OH-terminated α-cristobalite SiO₂(101) with 4.9 single Si-OH groups per nm², band of the umbrella of CH3 bonded to C (2 modes per cell) at the reacting site after the step O-SiMe3* + AlMe2(OiPr) → O-AlMe(OiPr)* + SiMe4 (earlier: SiMe3(NMe2) binds at O-H and loses NMe2 as HNMe2), cell covering 1.6 square nanometres / PBEsol (remark: not checked against measurements; the product may have lower forms; rough, from few k-points) / IR intensity per cell summed over both in-plane directions: 38 km/mol